compound, system, theory, remark, shortest Cl-Hf bond length between adsorbate and surface [Å], "length of the shortest O-H···Cl H-bond, measured from the surface H atom to the acceptor [Å]", largest change in Hf-Cl bond length on adsorption [Å], largest change in Hf-C bond length on adsorption [Å], "largest C-C bond length change, adsorbed minus free molecule [Å]"
HfCp2Cl2 adsorbed on amorphous HfO2 with 6.7 OH per nm², "coverage 0.84 per nm², intact", r2SCAN+rVV10, "one small patch, and a learned potential made the glass", 3.38, 2.46, 0.034, -0.025, 0.013